Simulation summary

BaCaZn, (100) film, thickness: approx. 14 Å, indexing: ordered cell, substitution: Sr for outermost Ca by HISS+SOC → calculated band gap 0.00 eV
V₇Rh (Im3̄m, No. 229), substitutional Cu impurity at the Rh site, 1 in every 4 substituted by PBEsol → electronic density of states near the Fermi level (within about 0.4 eV) 1.257 states/eV per atom
W3MoS3Se5 (Pm), Fe substituting for Mo, 1 in 4 by r2SCAN+rVV10 → energy of substitution 3.22 eV
GaAl₄B₃N₈ (Cm, No. 8), neutral Al-site vacancy (site 1 of 4), 32-atom simulation cell by HSE06 (remark: doubtful: the cell, or its vacuum, may be too small for this result) → calculated widest DOS gap near the Fermi level EF 2.358 eV, calculated E_gap (HOMO-LUMO) 1.702 eV, total spin magnetic moment of the cell 1 Bohr magnetons, highest spin magnetic moment among all atomic sites 0.582 Bohr magnetons
Ga4BNP4 (Cm), (010) surface, 3.6 Å film by r²SCAN → calculated direct band gap 2.126 eV
LaIrGe (112̄0) surface (P6₃/mmc, No. 194), slab thickness = 6.4 Å by HISS → calculated band gap 0.00 eV; vs lab value: bulk LaIrGe (tI12 (LaPtSi), I41md): band gap = 0 eV (a metal, no gap)
zircon-type gadolinium orthovanadate (100) surface, slab thickness = 10.8 Å by HSE12s → highest spin magnetic moment among all atomic sites 6.958 Bohr magnetons
CaAuAl4Ge2 (R-3m), neutral Ge vacancy, 32-atom cell, from the pure elements by PBEsol → defect formation enthalpy ΔHf 1.97 eV